Computed values

According to r2SCAN, Cu substituting for Ge (site 1 of 2) in trigonal Pt2Ge in P31m (1-in-9 replacement) has a cell length a of 6.757 Å, a lattice parameter c of 3.511 Å, a mean dopant-site bond length (CN = 9) of 2.617 Å and an atomic volume change ΔΩ/Ω0 of -0.486 %.
At the HSE06 level, a (100) film of Ta2WTiC4 (about 9 Å thick, with Zr for the outermost Ti) shows a DOS within ~0.2 eV of EF of 0.321 states/eV per atom.
According to MACE-MPA-0 (machine-learned potential), Si substituting for Ge in trigonal CaPtGe in P31m (1-in-9 replacement) has a substitutional energy of 0.04 eV.
According to PBEsol, a neutral Cd antisite on the Ge site (next to 6 Cd and 3 Yb) in trigonal YbCdGe in P31m (27 atoms per supercell) has an average outward displacement of the defect's nearest neighbors of 0.011 Å and a maximum atomic displacement in the host lattice of 0.092 Å.
According to PET-OMat-S (machine-learned potential), hexagonal vanadium digermanide (VGe2) in P6_222 has a volume per atom of 14.9 A^3/atom.
At the PBEsol level, monoclinic La2ZnCdSi2 in C2 shows a cell length a of 6.063 Å, a lattice parameter b of 14.99 Å, a lattice parameter c of 4.218 Å, a mass per unit volume of 6.171 g/cm3, an average nearest-neighbor distance of 2.709 Å and an average distance d_avg from Zn to the 3 nearest atoms of 2.412 Å.
At the r2SCAN level, orthorhombic ScCuGa2 in Cmcm shows a cell length a of 4.103 Å, a lattice parameter b of 9.696 Å and a lattice parameter c of 6.380 Å.
At the PBEsol level, Ga substituting for Au (next to 4 Ag and 8 Au) in Au5Ag4 in I4/mmm (1 in 15) (remark: doubtful) shows a DOS within ~0.4 eV of EF of 0.304 states/eV per atom.
According to PBEsol, RbKLiAs in P21/m has a theoretical band gap of 0.73 eV.
According to r2SCAN, a neutral Ga vacancy defect (4-fold site) in tetragonal YZn2Ga2 in P4/nmm (relative to the pure elements, supercell of 30 atoms) has a ΔEf of 1.21 eV.
According to optPBE-vdW, a neutral Ni-on-Ta antisite in Ta2Pd9Ni in P4/mmm (48-atom cell, from the pure elements) (remark: doubtful: it includes the strain energy of another functional's geometry) has a ΔEf of 1.29 eV.
According to PBEsol, a neutral Li vacancy defect (next to 4 Li and 4 Sb) in cubic Li2PdSb in F-43m (32 atoms per supercell) has a DOS within ~0.4 eV of EF of 0.328 states/eV per atom.
At the GW (G0W0 from PBEsol) level, monoclinic Sc3In3Ga2N8 in C2/m shows a theoretical largest eigenvalue gap in the neighborhood of the Fermi level of 1.936 eV and a theoretical E_LUMO − E_HOMO of 1.936 eV.
At the PBEsol level, a neutral Ba vacancy defect (12-fold site) in tetragonal Ba3Sc2O7 in I4/mmm (24 atoms per supercell) shows a DOS within ~0.4 eV of EF of 1.125 states/eV per atom.
According to PET-MAD-S 1.6 (machine-learned potential), tetragonal Ta3Pd2 in I4/mmm has an arithmetic mean of the Voigt and Reuss shear moduli of 47.96 GPa, a modulus of elasticity (Hill average) of 132.0 GPa, a C11 of 203.6 GPa, a C12 of 189.5 GPa, a C13 of 143.4 GPa and a C33 of 237.3 GPa.
At the PBEsol level, a neutral Mn vacancy (site 1 of 3) in Nb6Mn5Ru in Immm (24-atom cell) shows a DOS within ~0.4 eV of EF of 0.591 states/eV per atom.
According to HSE06, Ir substituting for Hf in hafnon (hafnium orthosilicate) (1-in-8 replacement) has a theoretical largest eigenvalue gap in the neighborhood of the Fermi level of 2.046 eV, a theoretical E_LUMO − E_HOMO of 2.046 eV, a total spin magnetic moment of the cell of 1 μ_B and a maximum spin magnetic moment on a single atom of 0.583 μ_B. As measured, undoped HfSiO4 (amorphous) has a band gap of 6.0 eV.
According to PBEsol, monoclinic AuAlGeSe4 in C2 has a conduction-band effective mass of 0.11 m_e.
At the r2SCAN level, trigonal Ba3Sr2In4 (10-11) in P-3m1 (18.4 Å slab) shows an average nearest-neighbor distance of 3.368 Å, a vertical distance between the film's topmost and bottommost nuclei of 18.85 Å and a minimum distance between any two atoms of 2.893 Å.
According to PBEsol, tetragonal Y4Hf4Zn7Cd in I4/mmm (close dopant pair) has a DOS within ~0.4 eV of EF of 0.725 states/eV per atom and an energy change ΔE on forming the pair from isolated defects of -0.060 eV.
According to r2SCAN, Al substituting for Ru in monoclinic LiAg3Ru2O6 in C2/m (1-in-6 replacement) has a spin polarization ratio near the Fermi energy of -92.91 %.
At the EAM (force field) level, Co2Cu3AgAl4 in Amm2 shows a speed of sound (shear waves, polycrystal) of 2.446 km/s and a Debye temperature from elastic constants of 337.4 K.
According to TPSS, Bi substituting for Be in zinc-blende BeS in F-43m (1 in 16) (remark: doubtful: the moment doesn't fit the electron count, so bands are partly filled on this k-mesh) has a total spin magnetic moment of the cell of 0.785 μ_B and a maximum spin magnetic moment on a single atom of 0.217 μ_B.
According to r2SCAN, the (11-20) surface of HgBiAs in R3m (10.0 Å film) has an ionization energy of 4.30 eV.
According to LDA, a neutral Ge interstitial in Sn3Ge2Si3 in P3m1 (32-atom cell, from the pure elements) (remark: doubtful) has a ΔEf of 2.73 eV.
At the HISS level, Br substituting for I (site 1 of 2) in rhombohedral NaIn2BiI6 in R3 (doped with 4.17% bromine) (remark: doubtful: the k-mesh, or the interpolation on it, may be too coarse) shows a theoretical largest eigenvalue gap in the neighborhood of the Fermi level of 2.823 eV and a theoretical E_LUMO − E_HOMO of 2.823 eV.
At the HSEsol level, orthorhombic InGa3AsSb3 in Pmm2 shows a theoretical largest eigenvalue gap in the neighborhood of the Fermi level of 0.277 eV and a theoretical E_LUMO − E_HOMO of 0.277 eV.
According to mBEEF, Ir substituting for Ru in trigonal Ba3Ru2NiO9 in P-3m1 (1-in-4 replacement) (remark: not the ground state; doubtful: it includes the strain energy of another functional's geometry) has a substitutional energy of 1.83 eV.
At the HSE06 level, a film with its surfaces parallel to the (11-20) planes of BaAlSnH (~11 Å thick, indexed on the ordered crystal's axes, outermost H replaced by Cl) shows a theoretical band gap of 0.84 eV.
According to HISS, monoclinic NaSnF2Cl in P2_1/m has a conduction-band effective mass of 0.77 m_e.
According to HSE06, CrB-type yttrium monosilicide (0 0 1) (5.7 Å slab) (remark: doubtful: it includes the strain energy of another functional's geometry) has a γ_surf of 1.34 J/m².
At the r2SCAN+rVV10 level, the (100) surface of Pb2SSe in Fmmm (10.6 Å film) shows an EA of 4.30 eV.